Calculated properties

| Formula | Symmetry | Case | Theory | Result |
|---|---|---|---|---|
| tetragonal Y₂ZrN₃ | I4/mmm | (110) slab | r2SCAN meta-GGA | surface energy per unit area 1.19 J/m² |
| orthorhombic Cu₃Al | Pmmn | (001) slab | r2SCAN meta-GGA | WF 4.77 eV |